Computed values

Task: estimate the r2SCAN result for an O atom (bonded to 3 Ga; 3.10 Å from the defect) at interstitial H (charge -1; as a hydroxyl; nearest metals Ga at 2.5 Å, Ga at 2.5 Å, Ga at 2.8 Å, Ga at 2.9 Å and Ga at 3.1 Å) in a-Ga<sub>2</sub>O<sub>3</sub> (remark: such values missed their lab check; a learned potential made the glass; metals trap two of the electrons).
Answer: electric quadrupole coupling constant C_Q of the O-17 nucleus 5.91 MHz and asymmetry parameter η of the electric field gradient tensor 0.71

Q: What does ωB97M-V/C-PCM//B3LYP-D4 give for oxidation of the Si-H bond of Si(GeH<sub>3</sub>)<sub>3</sub>-H (SiGe cluster model) by H<sub>2</sub>O<sub>2</sub>(aq) with HF(aq) (one-step oxidation mechanism, with 3 additional explicit waters, etchant as a preformed complex at 1 M) (remark: this method missed its lab check)?
A: The Gibbs free energy barrier at 25 °C (largest rise from the reactants or any preceding minimum) is 149.1 kJ/mol and the log10 k (Eyring, per bond, k in s⁻¹, 25 °C, 1 M preassociated etchant) is -13.3.

Q: What does optB88-vdW//rev-vdW-DF2 give for the reaction Rh(C2H4)2(acac)* + O* → Rh(CH3C(O)CHC(CH2)O)(C2H4)2* + OH* on Rh(111) precovered with 7.6 O per nm² (1.57 nm² cell, acac: acetylacetonate) (remark: the same calculation in rev-vdW-DF2 missed its lab check on clean surfaces' barriers; the layer has a lower arrangement that the search missed; the layer rearranges into a higher form than its reference, and a lower one may exist; the search may have missed a lower arrangement of the layer; it binds differently on the clean surface; the clean surface's cell may differ in width)?
A: The difference in gas-referenced transition-state energy between the covered and clean surfaces (covered − clean) is 1.87 eV.

Q: What does HSE06 give for O on C's site next to O on C's site in C (Fd-3m) (charge +1, spin 1/2, about Cs symmetry, nucleus: C with 4 C at 1.53 to 1.55 Å, 2.34 Å from the atom with the most spin)?
A: The smallest-magnitude principal value of the ¹³C hyperfine tensor is 27.3 MHz, the middle principal component of the carbon-13 HFC tensor (ordered by magnitude) is 27.9 MHz, the principal ¹³C hyperfine coupling constant of largest magnitude is 37.5 MHz and the core contribution to A<sub>iso</sub>(¹³C) is -2.57 MHz.

Task: estimate the ωB97M-V//r²SCAN+rVV10 result for the reaction CH3* + H* → CH2* + H2(g) (elimination from an adsorbed fragment; the group's H leaves with the other site's H) at the two atoms of one dimer (Si-CH3 and Si-H) on otherwise H-covered 3C-SiC(001)-2×1 (1.52 nm² cell) (remark: not checked against measurements; a structure isn't fully relaxed; its electronic state is in doubt).
Answer: E<sub>rxn</sub> to fully separated products 3.77 eV and desorption energy of the volatile product 0.04 eV

Q: What does r2SCAN give for In at the coincidence interface of Rh(111) with β-Si3N4(0001) (one solute atom per 1.56 nm², matched at 25:3 surface cells, rotated by 30°, Si3N4 strained by 2% and 2%) (remark: not checked against measurements; an idealized interface, with no sites tried inside the Si3N4; the host has moments that may be an artifact; may not be fully relaxed; the fracture surfaces are metastable; includes a transfer of charge that parted faces wouldn't have)?
A: The solute segregation energy to the free Si<sub>3</sub>N<sub>4</sub> fracture surface relative to a substitutional site in bulk Rh (negative if bound) is 0.07 eV.

Q: What does DD-RSH-CAM give for a C<sub>O</sub> center in Al<sub>2</sub>MgO<sub>4</sub> spinel (Fd-3m) (remark: an unsure finite-size correction; the host's gap may be too wide)?
A: The transition level ε(4+/6+) measured from the VBM is 2.86 eV and the transition level ε(4+/6+) measured down from the CBM is 6.38 eV.

Q: What does HSE06 give for Mg<sub>Si</sub>–Li<sub>i</sub> in alpha-quartz O<sub>2</sub>Si (charge +1, spin 1, about C2 symmetry, nucleus: Li with 4 O at 1.89 to 2.04 Å and 1 Mg at 2.58 Å, part of the defect, 4.06 Å from the atom with the most spin) (remark: the ground state is unsure)?
A: The smallest-magnitude principal value of the ⁷Li hyperfine tensor is 0.45 MHz, the intermediate-magnitude principal value of the ⁷Li hyperfine tensor is -0.47 MHz and the A(⁷Li) principal value (largest in magnitude) is -0.49 MHz.

Task: estimate the r2SCAN result for Al<sub>La</sub>–Hf<sub>La</sub> in hexagonal La<sub>2</sub>O<sub>3</sub> (P-3m1) (charge -1, C1 symmetry, local vibrational mode: the 4th highest of 4 found about its light atoms, mainly a stretch of O-Al).
Answer: normalized kinetic energy distribution (KED) weight in the mode for a neighboring O atom 1.83 Å away from the defect's Al 0.45, KE(defect Al)/KE(mode) 0.35, normalized kinetic energy distribution (KED) weight in the mode for a neighboring O atom 1.79 Å away from the defect's Al 0.03, normalized kinetic energy distribution (KED) weight in the mode for a neighboring O atom 1.78 Å away from the defect's Al 0.03, normalized kinetic energy distribution (KED) weight in the mode for a neighboring O atom 1.77 Å away from the defect's Al 0.03 and inclination to the c axis of the motion of the aluminum atom in the defect 2 °

Q: What does PBEsol give for a 4-atom Mn cluster on bare RuAl(110) (lowest form found, unreacted with the surface) (remark: the same calculation in r2SCAN+rVV10 missed its lab check; a larger cell may hold a lower, longer shape)?
A: The energy released per atom when isolated adatoms aggregate into the cluster (positive if exothermic) is 0.12 eV, the dissociation energy for loss of one atom as an isolated adatom is 0.23 eV, the cluster binding energy per atom with respect to atoms in vacuum (> 0 if bound) is 4.01 eV and the splitting energy into 2-atom + 2-atom adsorbed clusters is 0.24 eV.

Task: estimate the HSE06 on r²SCAN geometries result for an O atom (bonded to 1 In and 3 Zn; 2.96 Å from the defect) (the lower in coupling of 2 such) at an O vacancy (charge +2; the missing O was bonded to 2 In and 2 Zn; nearest metals Zn at 2.3 Å, Zn at 2.4 Å, In at 2.4 Å, In at 2.7 Å and Zn at 2.9 Å) in amorphous In-Zn oxide (In:Zn = 1:5) (remark: such values missed their lab check; a learned potential made the glass).
Answer: electric quadrupole coupling constant C_Q of the O-17 nucleus -3.87 MHz

Task: estimate the HSE06 on r²SCAN geometries result for an In atom (neighbours O at 2.06, 2.16 and 2.18 Å; H at 1.97 Å; nearest metal Zn at 2.80 Å; 1.59 Å from the defect) with the most spin in its sphere at an O vacancy holding one H (charge 0; as H on metal; the missing O was bonded to 2 In and 1 Zn; nearest metals In at 1.6 Å, Zn at 2.4 Å, In at 2.4 Å, Ga at 3.0 Å and In at 3.7 Å) in amorphous InGaZnO4 of low density (4.75 g/cm³) (remark: a learned potential made the glass; it may ionize in a larger cell; this form is never the stable one in HSE06).
Answer: local s spin magnetization inside the PAW sphere 0.105 electrons, p-projected spin density integrated over the atomic PAW sphere 0.063 electrons and atomic d spin population ρ<sub>d</sub> within the PAW radius 0.012 electrons

Q: What does PBEsol on r²SCAN+rVV10 geometries give for a free-standing HfO<sub>2</sub> slab (parent phase: polar orthorhombic Pca21, orientation: (001), cation layers: 6) (c-polar, 1×2 cell, 2 OH⁻ on the +P face and 2 H⁺ on the −P face, 1 Y-for-Hf and 1 H interstitial per 52 Å² cell, dopants in the surface cation layer at the −P end) (remark: the same calculation in r2SCAN+rVV10 missed its lab check; includes a rearrangement of a face with the dopants in the middle)?
A: The dopant segregation energy E<sub>seg</sub> referenced to the film's middle layers (negative when segregation is favoured) is -1.306 eV per Y.

Q: What does rev-vdW-DF2 give for solid Tb(diglyme)(hfac)3 (molecular crystal, s.g. Pna2₁, 4 formula units per unit cell) (remark: this method missed its lab check on differences between like compounds; this functional's sublimation energies depend on the pseudopotentials)?
A: The energy of sublimation in the static-lattice approximation is 147.2 kJ/mol, the approximate solid-to-gas enthalpy change at 298 K (static energy change − 2RT) is 142.3 kJ/mol, the energy required to separate the crystal into isolated molecules frozen at their crystal geometry is 157.2 kJ/mol and the intramolecular energy change on going from the crystal conformation to the relaxed gas-phase conformation is -10.0 kJ/mol.

Task: estimate the rev-vdW-DF2 with spin-orbit coupling result for 4 layers of GaSe stacked AbbA BccB CbbC BaaB (anion sites in capitals) (anion positions in capital letters, lowest atomic plane first) (remark: not checked against measurements).
Answer: VBM relative to the vacuum level above (at 0.11 of the way from Γ to K) -5.433 eV, contribution of layer 1 from the bottom to the valence band maximum 14 %, contribution of layer 2 from the bottom to the valence band maximum 34 %, contribution of layer 3 from the bottom to the valence band maximum 36 %, contribution of layer 4 from the bottom to the valence band maximum 17 % and conduction band minimum at Γ relative to the top vacuum level -4.422 eV

Q: What does HSE06 give for Ga on Be's site in wurtzite BeO (P63mc) (charge -1)?
A: The gallium–oxygen distance for the 3 closest oxygen neighbors is 1.98 Å, the Ga–O bond-stretching stiffness for each of the 3 O atoms closest to Ga is 8.1 eV/Å², the Ga–O distance (4th nearest O atom) is 2.33 Å and the Ga–O stretching force constant for the 4th nearest O atom is 2.8 eV/Å².